First-principles data

| Crystal | System | Theory | Remark | ΔE of ligand uptake [eV] |
|---|---|---|---|---|
| surface-fluorinated monoclinic HfO$_2$($\bar{1}$11) (F coverage: 18.3 atoms/nm²) | reaction HfBr* + F* + HBr(g) → HfBr2* + HF(g) at a top Hf atom (originally bonded to 6 F; already out on the surface, 6.3 Å from its lattice site), rebuilt surface geometry, in-plane cell area 1.31 nm² | HSE06-D3(BJ)//r2SCAN+rVV10 | not checked against measurements; the surface has many rebuilt forms, and lower ones may exist; the surface is metastable, as it has a lower form | 0.12 |